Simulation summary

Task: estimate the r2SCAN on HSE06 geometries result for the iron interstitial (Feᵢ) in wurtzite GaN (charge +1, spin 3/2, about C3v symmetry, nucleus: Ga with 4 N at 1.92 to 2.01 Å and 1 Fe at 2.53 Å, 2.53 Å from the atom with the most spin, mean of 3 alike) (remark: the sign means little, as η is near 1).
Answer: CQ(⁶⁹Ga) -17.7 MHz